Relaxed structures from a DFT study of these cases:
- an O vacancy near the interface of amorphous SiO2 on amorphous InGaZnO4 (model 2)
- an O vacancy with added H near the interface of amorphous SiO2 on amorphous InGaZnO4 (model 2)

They can include metastable forms and reference structures, such as a clean host or a free molecule. Learned potentials proposed many of the starting structures, and made any amorphous part.

A periodic cell (Ga20In20O149Si35Zn20, charge +1, net moment 1 μB), relaxed in HSE06:
244
Lattice="11 0 0 0 11 0 0 0 26.7144" pbc="T T T"
O 7.156 1.974 0.066
In 0.05 9.089 0.066
O 3.375 9.139 0.088
Zn 9.11 1.268 0.209
In 8.774 6.354 0.308
Zn 10.697 3.657 0.738
O 6.919 7.288 0.753
O 9.764 10.593 0.944
O 6.652 9.852 1.119
Ga 2.572 10.61 1.123
Zn 2.689 7.607 1.225
Zn 6.081 0.799 1.357
O 9.792 7.877 1.353
O 4.074 6.354 1.673
O 4.28 0.165 1.774
O 9.485 2.468 1.782
Zn 2.357 2.654 1.753
O 1.447 9.252 1.82
O 1.652 0.937 2.149
O 1.019 4.16 2.099
O 9.019 5.343 2.113
In 8.447 9.369 2.297
Zn 10.6 0.812 2.446
Zn 10.794 6.639 2.537
In 5.808 6.769 2.599
In 8 3.422 2.845
O 3.676 3.454 2.819
O 1.615 6.924 2.942
O 6.572 1.895 3.171
In 2.967 5.337 3.201
Ga 4.599 10.348 3.427
O 7.538 7.711 3.479
O 8.955 10.919 3.538
O 6.792 5.112 3.661
Ga 1.704 8.686 3.659
O 3.587 8.848 3.72
Ga 8.513 6.052 3.892
O 6.372 10.215 3.867
Zn 4.78 2.447 4.01
In 0.186 3.709 3.954
O 0.188 1.713 4.228
Zn 1.938 0.88 4.32
O 4.504 6.357 4.416
O 10.13 6.753 4.443
O 3.894 0.685 4.509
Ga 7.342 0.687 4.504
O 9.214 4.136 4.46
O 0.954 10.086 4.634
O 1.651 4.745 5.112
Zn 10.105 0.203 5.165
Zn 6.901 8.724 5.196
Ga 5.754 5.217 5.359
O 4.588 3.72 5.542
Ga 3.751 7.779 5.488
O 8.629 1.462 5.624
O 1.831 7.863 5.559
O 5.045 9.056 6.043
O 6.683 6.787 6.143
O 8.339 9.657 6.138
O 6.2 1.034 6.232
Ga 2.825 3.696 6.184
In 0.292 6.426 6.192
O 2.369 1.891 6.275
O 7.061 4.28 6.431
In 4.347 0.105 6.536
In 9.064 3.318 6.487
Ga 1.115 9.562 6.489
O 0.013 0.059 6.925
O 4.001 6.696 7.036
O 9.573 5.377 7.131
Zn 7.908 0.446 7.319
Zn 6.205 2.74 7.321
O 2.708 9.97 7.298
Ga 0.925 1.559 7.439
O 10.923 3.095 7.435
Ga 7.762 5.854 7.352
O 10.897 8.389 7.459
Zn 5.569 7.774 7.556
Ga 9.07 8.897 7.618
O 2.874 4.175 7.936
O 8.083 2.313 8.166
O 1.089 6.142 8.213
Ga 2.997 6.022 8.4
O 8.219 7.456 8.37
O 4.463 0.658 8.609
Zn 0.012 4.562 8.724
O 8.391 10.171 8.822
Zn 3.369 2.555 8.912
O 5.444 3.106 9.046
O 1.687 1.502 9.108
O 7.2 5.311 9.086
O 5.43 8.777 9.115
In 3.56 9.762 9.206
Ga 0.676 7.875 9.266
O 2.587 7.79 9.556
O 4.206 5.826 9.831
Ga 8.62 2.725 9.865
Ga 5.673 4.699 9.949
Ga 8.713 6.233 9.851
O 0.516 9.623 10.069
Zn 9.834 10.603 10.084
O 9.982 1.54 10.202
O 9.49 4.423 10.174
O 10.319 7.133 10.245
In 7.041 9.003 10.35
In 5.304 1.377 10.451
Ga 0.713 2.008 10.558
O 3.729 2.678 10.881
O 1.047 3.823 10.884
O 7.37 2.17 11.142
O 3.488 10.604 11.095
Ga 3.717 7.108 11.172
O 7.873 7.168 11.219
O 6.099 10.67 11.356
O 8.72 9.771 11.57
Ga 2.742 3.92 11.7
O 5.936 4.783 11.775
In 1.571 10.129 11.784
O 5.298 7.893 11.943
Zn 10.561 4.666 11.962
O 0.931 1.122 12.14
O 3.015 5.686 12.259
In 9.645 7.974 12.293
O 2.698 8.28 12.289
In 7.632 0.425 12.501
Zn 6.899 3.404 12.706
O 10.761 6.323 12.837
In 6.687 6.444 12.819
In 4.391 9.674 12.79
Zn 1.467 7.024 13.145
O 0.282 9.087 13.312
O 2.603 3.424 13.468
O 6.205 1.842 13.55
O 10.323 3.441 13.646
O 8.066 4.72 13.585
O 2.416 10.485 13.841
O 8.959 0.703 13.94
In 0.962 2.114 13.931
O 8.156 7.596 13.884
O 5.577 10.492 14.24
In 3.493 5.062 14.291
O 5.287 6.196 14.475
Si 1.11 9.846 14.517
Si 9.155 4.068 14.613
Si 5.619 1.001 14.816
O 2.158 6.473 15.012
O 0.148 0.047 15.073
Si 9.509 10.977 15.236
O 4.169 1.566 15.278
Si 8.152 8.104 15.419
O 8.946 9.492 15.434
O 8.3 3.022 15.513
O 4.001 8.184 15.688
O 1.648 2.459 15.773
O 9.839 5.004 15.761
Si 5.291 7.21 15.775
O 1.416 8.868 15.76
O 6.586 8.13 15.861
Si 2.479 7.698 16.026
O 6.59 1.158 16.122
Si 3.166 2.411 16.194
O 3.859 3.99 16.237
O 9.172 0.789 16.587
Si 7.972 1.865 16.583
O 8.856 7.216 16.553
O 5.101 6.202 17.029
Si 9.38 5.8 17.086
Si 4.641 4.737 17.503
O 2.426 7.29 17.573
O 3.175 1.919 17.721
O 8.219 5.067 17.944
O 5.901 3.881 17.953
O 7.953 2.442 18.103
O 10.575 6.053 18.14
O 0.716 0.828 18.456
Si 7.382 3.864 18.598
Si 2.047 1.725 18.848
O 3.661 4.817 18.759
Si 2.466 7.827 19.088
O 2.767 9.406 19.143
O 9.921 9.709 19.122
O 1.487 3.148 19.354
Si 10.815 0.021 19.541
Si 10.814 6.443 19.688
O 1.069 7.44 19.778
O 2.907 0.934 19.986
O 3.587 7.092 19.977
O 7.332 4.024 20.222
Si 3.761 5.517 20.218
O 9.603 7.323 20.33
O 9.783 0.976 20.384
Si 9.275 8.903 20.404
Si 2.496 10.424 20.378
O 0.077 5.073 20.527
O 7.66 9.054 20.63
O 0.914 10.488 20.619
Si 1.265 3.98 20.713
O 5.208 5.396 20.884
O 2.615 4.801 21.102
Si 6.325 4.398 21.438
O 9.828 9.754 21.717
O 3.209 9.877 21.695
Si 9.402 0.348 21.84
O 0.959 2.862 21.838
O 5.596 3.065 21.966
Si 7.264 9.645 22.104
O 7.824 0.188 22.215
O 5.694 9.645 22.379
O 6.984 5.149 22.729
O 4.391 0.922 22.754
Si 4.292 10.323 22.782
O 10.097 1.291 22.949
Si 0.394 2.239 23.199
Si 4.968 2.316 23.234
O 7.964 8.671 23.204
O 9.393 5.152 23.568
O 3.803 3.199 23.974
O 1.399 1.334 24.094
Si 7.868 5.276 24.055
O 0.132 3.473 24.184
O 3.81 9.881 24.248
O 6.138 2.085 24.342
O 0.902 5.957 24.263
Si 10.671 4.953 24.538
Si 8.603 8.279 24.608
O 3.183 7.381 24.768
O 7.958 6.715 24.886
O 10.143 8.322 24.997
O 7.373 4.232 25.231
Si 2.041 6.38 25.346
Si 3.909 8.718 25.354
Si 3.528 3.55 25.533
O 5.479 8.441 25.604
Si 1.281 1.377 25.718
Si 6.442 2.939 25.676
O 2.799 4.963 25.746
O 7.904 9.136 25.785
O 10.157 5.014 26.099
O 2.547 2.397 26.249
O 10.913 1.992 26.309
O 4.998 3.464 26.26
O 1.5 10.877 26.271
O 1.329 7.119 26.591
Si 6.63 8.707 26.678

A periodic cell (Ga20In20O149Si35Zn20, charge -1, net moment 1 μB), relaxed in HSE06:
244
Lattice="11 0 0 0 11 0 0 0 26.7144" pbc="T T T"
O 7.209 1.927 0.013
In 10.978 8.983 0.055
O 3.394 9.097 0.099
Zn 9.194 1.274 0.232
In 8.562 5.991 0.606
Zn 10.806 3.66 0.695
O 6.839 7.307 0.79
O 9.791 10.573 0.93
O 6.669 9.875 1.088
Ga 2.553 10.567 1.107
Zn 2.678 7.577 1.251
O 9.66 7.821 1.295
Zn 6.082 0.767 1.352
O 4.263 0.159 1.741
O 4.057 6.337 1.717
O 9.521 2.547 1.792
Zn 2.467 2.574 1.812
O 1.41 9.217 1.799
In 7.645 3.628 2.047
O 1.164 4.069 2.04
O 1.658 0.899 2.137
In 8.434 9.336 2.284
Zn 10.611 0.811 2.44
O 9.531 5.382 2.437
In 5.806 6.746 2.645
Zn 10.753 6.883 2.666
O 3.803 3.467 2.765
O 6.604 1.954 3.02
O 1.603 6.943 2.98
In 2.918 5.287 3.199
Ga 4.601 10.388 3.416
O 7.532 7.73 3.483
O 8.988 10.917 3.497
In 10.964 3.744 3.711
O 6.85 5.159 3.721
Ga 1.726 8.711 3.67
O 3.604 8.875 3.694
O 6.388 10.312 3.837
Zn 4.856 2.469 4.008
Ga 8.598 5.966 4.047
O 0.175 1.766 4.184
Ga 7.426 0.802 4.34
Zn 1.922 0.936 4.336
O 4.495 6.358 4.435
O 3.891 0.73 4.482
O 10.045 7.028 4.617
O 0.97 10.12 4.628
O 9.332 4.324 4.754
O 1.607 4.717 5.019
Zn 10.12 0.261 5.148
Zn 6.926 8.767 5.146
Ga 5.777 5.23 5.364
O 4.581 3.739 5.521
Ga 3.76 7.789 5.482
O 8.617 1.489 5.595
O 1.846 7.891 5.567
O 5.056 9.087 6.005
Ga 2.788 3.709 6.109
O 8.322 9.687 6.15
O 6.167 1.109 6.22
In 0.275 6.41 6.18
O 6.701 6.824 6.169
O 2.348 1.9 6.259
In 4.348 0.137 6.509
In 9.059 3.336 6.541
O 7.034 4.319 6.501
Ga 1.115 9.574 6.479
O 0.012 0.082 6.912
O 4.013 6.745 7.058
Zn 7.855 0.453 7.239
Zn 6.176 2.759 7.332
O 9.556 5.436 7.34
O 2.71 10 7.284
Ga 0.919 1.581 7.439
Ga 7.732 5.886 7.405
O 10.899 3.097 7.522
Zn 5.587 7.834 7.533
O 10.903 8.422 7.491
Ga 9.077 8.922 7.606
O 2.884 4.172 7.875
O 8.069 2.313 8.175
O 1.112 6.163 8.205
Ga 3.006 6 8.372
O 8.175 7.542 8.442
O 4.455 0.675 8.604
Zn 10.976 4.617 8.741
O 8.407 10.223 8.806
Zn 3.375 2.57 8.883
O 1.693 1.503 9.107
O 5.445 3.11 9.078
O 7.166 5.364 9.14
O 5.425 8.8 9.119
In 3.554 9.781 9.189
Ga 0.685 7.888 9.26
O 2.596 7.817 9.586
Ga 8.612 2.733 9.865
O 4.151 5.787 9.852
Ga 8.723 6.242 9.858
Ga 5.651 4.703 9.973
Zn 9.873 10.625 10.042
O 0.538 9.634 10.084
O 9.975 1.557 10.232
O 9.455 4.43 10.232
In 7.116 9.019 10.25
O 10.344 7.125 10.257
In 5.269 1.355 10.461
Ga 0.713 2.034 10.539
O 3.698 2.684 10.874
O 1.031 3.845 10.894
O 3.511 10.636 11.095
O 7.368 2.174 11.154
Ga 3.68 7.126 11.156
O 7.888 7.186 11.238
O 6.126 10.641 11.359
O 8.766 9.785 11.547
Ga 2.734 3.947 11.683
O 5.897 4.777 11.812
In 1.592 10.151 11.797
O 5.268 7.848 11.949
Zn 10.54 4.677 11.971
O 0.924 1.136 12.122
O 2.971 5.715 12.264
In 9.651 7.983 12.287
O 2.7 8.318 12.319
In 7.689 0.438 12.44
Zn 6.877 3.392 12.712
In 4.457 9.671 12.731
In 6.678 6.451 12.804
O 10.748 6.326 12.87
Zn 1.453 7.051 13.143
O 0.275 9.085 13.342
O 6.204 1.808 13.547
O 2.617 3.435 13.461
O 8.054 4.701 13.605
O 10.32 3.419 13.657
In 0.99 2.107 13.908
O 8.139 7.597 13.898
O 2.37 10.555 13.86
O 8.917 0.681 13.976
In 3.495 5.085 14.266
O 5.52 10.463 14.284
O 5.29 6.2 14.501
Si 1.096 9.864 14.533
Si 9.15 4.043 14.615
Si 5.605 0.98 14.81
O 2.157 6.484 15.018
O 0.119 0.039 15.114
O 4.167 1.583 15.278
Si 9.487 10.961 15.261
Si 8.144 8.089 15.431
O 8.294 3.006 15.53
O 8.938 9.474 15.476
O 4.003 8.182 15.739
O 1.634 2.462 15.767
O 9.842 4.974 15.77
Si 5.288 7.205 15.801
O 1.431 8.888 15.777
O 6.587 8.117 15.907
Si 2.475 7.702 16.034
O 6.567 1.145 16.129
Si 3.152 2.415 16.185
O 3.836 3.994 16.243
O 9.144 0.766 16.617
Si 7.95 1.845 16.586
O 8.86 7.193 16.555
Si 9.375 5.776 17.083
O 5.095 6.196 17.058
Si 4.622 4.727 17.505
O 2.397 7.267 17.579
O 3.15 1.906 17.712
O 5.881 3.865 17.95
O 8.204 5.048 17.932
O 7.929 2.422 18.109
O 10.562 6.026 18.148
O 0.691 0.807 18.468
Si 7.365 3.849 18.588
Si 2.029 1.704 18.841
O 3.643 4.793 18.764
Si 2.448 7.799 19.093
O 2.75 9.378 19.142
O 9.907 9.683 19.142
O 1.471 3.126 19.354
Si 10.798 10.998 19.559
Si 10.797 6.418 19.696
O 1.054 7.413 19.791
O 2.896 0.908 19.971
O 3.571 7.064 19.981
O 7.326 4.018 20.206
Si 3.743 5.487 20.223
O 9.588 7.298 20.336
O 9.768 0.945 20.409
Si 9.263 8.879 20.428
Si 2.49 10.401 20.378
O 0.058 5.045 20.528
O 0.909 10.467 20.626
Si 1.243 3.952 20.718
O 7.652 9.03 20.66
O 5.185 5.353 20.89
O 2.592 4.776 21.104
Si 6.339 4.391 21.439
O 9.832 9.723 21.734
O 3.212 9.844 21.682
O 0.933 2.83 21.831
Si 9.399 0.314 21.872
O 5.655 3.043 21.988
Si 7.262 9.602 22.15
O 7.825 0.148 22.247
O 5.685 9.622 22.397
O 4.372 0.905 22.696
O 7.034 5.19 22.664
Si 4.28 10.304 22.785
O 10.097 1.264 22.968
Si 0.385 2.229 23.215
Si 4.979 2.274 23.223
O 7.957 8.625 23.23
O 9.435 5.194 23.545
O 3.832 3.189 23.945
Si 7.9 5.277 24.017
O 1.422 1.336 24.073
O 0.108 3.47 24.172
O 3.781 9.876 24.245
O 6.111 1.959 24.341
O 0.942 5.923 24.263
Si 10.676 4.961 24.56
Si 8.61 8.2 24.639
O 3.216 7.364 24.76
O 7.93 6.668 24.887
O 10.169 8.318 24.917
O 7.404 4.117 25.06
Si 2.078 6.358 25.345
Si 3.922 8.71 25.358
Si 3.572 3.528 25.516
Si 6.482 2.881 25.619
O 5.505 8.492 25.564
Si 1.336 1.352 25.706
O 2.853 4.946 25.729
O 7.94 9.086 25.805
O 10.17 5.008 26.109
O 2.607 2.365 26.212
O 5.054 3.437 26.213
O 1.546 10.853 26.234
O 10.972 1.979 26.29
O 1.358 7.094 26.58
Si 6.641 8.699 26.677

A periodic cell (Ga20In20O149Si35Zn20, charge +2), relaxed in HSE06:
244
Lattice="11 0 0 0 11 0 0 0 26.7144" pbc="T T T"
Si 6.58 8.753 0.007
O 3.148 9.205 0.023
O 7.142 1.989 0.066
In 0.018 9.265 0.192
Zn 9.062 1.446 0.277
In 9.021 6.627 0.259
O 7.114 7.399 0.793
Zn 10.533 3.885 0.929
O 9.694 10.751 1.005
Ga 2.543 10.676 1.141
Zn 2.688 7.648 1.22
O 6.654 9.901 1.158
Zn 6.066 0.849 1.346
O 9.863 8.109 1.52
Zn 2.359 2.736 1.706
O 4.147 6.432 1.663
O 4.273 0.143 1.762
O 9.43 2.564 1.942
O 1.438 9.334 1.887
O 1.072 4.221 2.124
O 9.336 5.549 2.07
O 1.673 1.017 2.186
Zn 10.621 0.908 2.436
In 8.396 9.415 2.373
In 5.923 6.717 2.55
Zn 10.882 6.753 2.568
O 3.682 3.492 2.821
O 1.697 6.982 2.949
O 6.478 1.805 3.182
In 3.03 5.39 3.173
In 8.079 3.169 3.36
Ga 4.6 10.341 3.413
O 7.563 7.683 3.516
O 6.933 5.062 3.642
Ga 1.714 8.735 3.702
O 3.594 8.857 3.748
O 8.907 10.906 3.658
Ga 8.661 6.081 3.813
O 6.355 10.13 3.889
Zn 4.755 2.454 3.99
In 0.307 3.765 3.98
O 0.195 1.773 4.238
Zn 1.953 0.91 4.316
O 4.594 6.367 4.383
O 3.921 0.683 4.517
O 9.409 4.364 4.52
O 10.176 6.949 4.486
Ga 7.267 0.613 4.569
O 0.972 10.151 4.65
O 1.75 4.803 5.102
Zn 10.044 0.386 5.171
O 8.508 1.922 5.155
Zn 6.899 8.7 5.244
Ga 5.826 5.243 5.325
Ga 3.765 7.786 5.467
O 4.668 3.719 5.557
O 1.842 7.911 5.578
O 5.022 9.07 6.088
O 2.382 1.949 6.239
Ga 2.889 3.747 6.183
In 0.271 6.513 6.215
O 6.685 6.828 6.154
O 8.247 9.797 6.234
O 6.261 0.991 6.26
O 7.117 4.325 6.41
In 4.339 0.1 6.534
In 9.113 3.404 6.529
Ga 1.077 9.639 6.484
O 10.947 0.166 6.881
O 4.007 6.679 6.992
O 9.59 5.443 7.162
Zn 6.217 2.795 7.256
Ga 7.784 5.915 7.349
O 2.648 10.068 7.321
Ga 0.95 1.609 7.418
O 10.961 3.156 7.44
Zn 7.723 0.381 7.521
O 10.876 8.466 7.461
Zn 5.54 7.766 7.581
Ga 9.051 8.955 7.659
O 2.884 4.204 7.939
O 8.12 2.265 8.102
O 1.099 6.179 8.189
Ga 3.005 6.062 8.385
O 8.215 7.494 8.377
O 4.511 0.66 8.585
Zn 0.116 4.569 8.806
Zn 3.401 2.578 8.895
O 8.355 10.158 8.924
O 5.473 3.117 8.996
O 1.721 1.519 9.077
O 7.227 5.312 9.057
O 5.418 8.784 9.124
In 3.557 9.785 9.199
Ga 0.682 7.899 9.265
O 2.594 7.809 9.523
Ga 8.635 2.698 9.838
O 4.25 5.865 9.79
Ga 8.74 6.215 9.839
Ga 5.694 4.704 9.919
O 0.501 9.63 10.082
O 10.007 1.527 10.161
O 9.496 4.395 10.162
O 10.34 7.114 10.222
Zn 9.807 10.592 10.183
In 5.323 1.385 10.442
In 6.999 8.942 10.42
Ga 0.733 1.997 10.53
O 3.765 2.709 10.85
O 1.06 3.834 10.81
O 7.375 2.136 11.1
O 3.487 10.629 11.079
Ga 3.767 7.11 11.158
O 7.903 7.122 11.224
O 6.082 10.665 11.349
O 8.695 9.731 11.627
Ga 2.749 3.929 11.671
O 5.959 4.772 11.74
In 1.584 10.129 11.78
O 5.355 7.902 11.919
Zn 10.561 4.637 11.961
O 0.947 1.129 12.116
O 3.053 5.686 12.228
In 9.661 7.944 12.312
O 2.745 8.282 12.258
In 7.579 0.375 12.556
Zn 6.923 3.386 12.661
O 10.805 6.303 12.803
In 6.718 6.405 12.827
In 4.399 9.681 12.777
Zn 1.504 7.023 13.123
O 0.321 9.06 13.298
O 2.584 3.43 13.429
O 6.2 1.86 13.537
O 10.337 3.423 13.625
O 8.084 4.691 13.552
O 2.439 10.476 13.823
O 8.972 0.687 13.922
In 0.971 2.099 13.926
O 8.19 7.546 13.893
O 5.637 10.501 14.191
In 3.502 5.043 14.28
O 5.299 6.185 14.449
Si 1.135 9.833 14.507
Si 9.165 4.047 14.596
Si 5.631 1.004 14.805
O 0.166 0.037 15.039
O 2.18 6.473 14.983
Si 9.525 10.956 15.217
O 4.171 1.531 15.264
Si 8.177 8.077 15.422
O 8.978 9.463 15.403
O 8.319 2.995 15.491
O 9.837 4.997 15.733
O 4.023 8.178 15.659
O 1.67 2.45 15.758
Si 5.308 7.198 15.754
O 6.604 8.117 15.836
O 1.442 8.864 15.751
Si 2.504 7.69 16.009
O 6.604 1.146 16.103
Si 3.185 2.394 16.189
O 3.889 3.967 16.202
O 9.187 0.762 16.568
Si 7.991 1.843 16.569
O 8.865 7.197 16.57
O 5.113 6.186 17.001
Si 9.397 5.772 17.08
Si 4.656 4.719 17.481
O 2.456 7.271 17.549
O 3.206 1.924 17.719
O 5.918 3.871 17.936
O 8.249 5.032 17.949
O 7.965 2.412 18.084
O 10.62 6.007 18.101
O 0.777 0.784 18.415
Si 7.397 3.83 18.591
O 3.649 4.792 18.715
Si 2.087 1.69 18.85
Si 2.494 7.799 19.07
O 2.809 9.373 19.134
O 9.965 9.674 19.052
O 1.496 3.086 19.391
Si 10.86 10.981 19.488
Si 10.842 6.408 19.651
O 1.095 7.409 19.751
O 2.954 0.893 19.977
O 3.614 7.058 19.953
O 7.336 3.944 20.216
Si 3.768 5.479 20.18
O 9.823 0.948 20.313
O 9.617 7.286 20.259
Si 9.298 8.866 20.323
Si 2.531 10.386 20.371
O 0.09 5.048 20.506
O 7.681 9.018 20.546
O 0.946 10.456 20.586
Si 1.274 3.959 20.723
O 5.221 5.334 20.816
O 2.629 4.78 21.084
Si 6.305 4.326 21.409
O 9.847 9.717 21.635
O 3.22 9.834 21.703
Si 9.421 0.307 21.755
O 0.959 2.9 21.901
O 5.547 3.013 21.953
Si 7.298 9.616 22.017
O 7.839 0.162 22.112
O 5.731 9.606 22.32
O 6.941 5.084 22.696
O 4.381 0.87 22.78
Si 4.335 10.269 22.764
O 10.116 1.201 22.895
O 8.047 8.661 23.117
Si 0.292 2.264 23.205
Si 4.944 2.278 23.24
O 9.295 5.418 23.625
O 3.778 3.161 23.993
O 10.755 3.459 24.119
Si 7.744 5.327 24.051
O 1.307 1.479 24.196
O 3.931 9.796 24.244
O 6.113 2.061 24.35
O 0.86 5.875 24.31
Si 10.54 4.977 24.542
Si 8.341 8.242 24.615
O 7.593 6.762 24.837
O 3.07 7.374 24.786
O 7.348 4.215 25.196
Si 1.978 6.339 25.396
O 9.78 8.077 25.377
Si 3.828 8.681 25.385
Si 3.526 3.544 25.545
O 7.591 9.294 25.587
Si 6.431 2.941 25.663
Si 1.184 1.502 25.809
O 2.796 4.954 25.776
O 5.292 8.276 25.917
O 10.065 5.042 26.111
O 2.535 2.419 26.313
O 4.989 3.454 26.272
O 1.353 10.978 26.342
O 10.878 2.175 26.456
O 1.27 7.066 26.659
